DFT results

crystal	symmetry	system	method	result
hexagonal diamond Si	P63/mmc	-1% uniaxial strain along [0001]	DFT-PBEsol	elastic strain energy 1.285 meV/atom; uniaxial tensile stress (negative in compression) -2.018 GPa
SrMoS$_4$	I4$_1$/a, tetragonal	-	DFT (r2SCAN)	calculated smallest direct gap 1.074 eV